r²SCAN predicts that monoclinic Co5Ni (#6) has a calculated band gap of 0.00 eV.
r²SCAN+rVV10 predicts that In incorporated on the Sr sublattice (InSr) in tetragonal Sr4GeS5 (#79) (substitution level 1/16) has a net spin moment of the cell of 1 μB and a largest spin moment on one atom of 0.290 μB.
HSE06 predicts that the (001) surface of LiRuO3 (Pnma) (7.5 Å film) (remark: doubtful) has an electron affinity of 5.63 eV.
r²SCAN predicts that monoclinic Sr3Tl6AsP5 (#8) has a mean distance from As to its 3 nearest neighbours of 2.778 Å and a mean distance from P to its 3 nearest neighbours of 2.715 Å.